First-principles data

monoclinic LiKCsSb in P2$_1$/m
functional: hybrid DFT (HSE06)
K–neighbour distance averaged over the 13 closest atoms: 4.022 Å
Cs–neighbour distance averaged over the 13 closest atoms: 4.032 Å